Task: estimate the GGA-PBEsol result for the point defect Cr_In in indium monoarsenide (+1 charge state with 2 unpaired e⁻) (remark: the host's gap nearly or wholly closes in this functional; sensitive to a small gap between the defect's levels).
Answer: spring constant along the Cr–As axis for each of the 4 nearest As atoms 5.9 eV/Å²